Computed values

r²SCAN+rVV10 gives C2H6MnO6P2 [P-1, triclinic] a centroid of the Mn-projected phonon DOS of 184 cm^-1, a centroid of the H-projected phonon DOS of 1640 cm^-1, a centroid of the C-projected phonon DOS of 794 cm^-1, a centroid of the P-projected phonon DOS of 610 cm^-1 and a centroid of the O-projected phonon DOS of 491 cm^-1.
r2SCAN meta-GGA predicts that pseudowollastonite-type BaGeO3 (T/K = 600) has a Λ_median of heat-carrying phonons of 18 nm, a v_median of heat-carrying phonons of 2.3 km/s and a median phonon lifetime (heat-carrying modes) of 5.3 ps.
r²SCAN and r²SCAN+rVV10 predicts that Tl2B2Se7 [C2/c, monoclinic] has a static k value of 12.8.
r2SCAN meta-GGA predicts that Cu2ZnSiSeS3 [Cm, monoclinic] has a maximum phonon frequency of 515 cm^-1, a highest zone-centre LO frequency of 515 cm^-1, a mean phonon frequency of 221 cm^-1, a Debye temperature θ_D from the average phonon frequency of 424 K, a width of the widest forbidden frequency range between phonon bands of 89 cm^-1 and a phonon zero-point energy E_ZP of 41.1 meV atom⁻¹.